- TaW<sub>4</sub>Mo<sub>3</sub> (Cmmm), +2% uniaxial strain along [010]: PET-OMat-S (machine-learned potential) volume 16 Å³/atom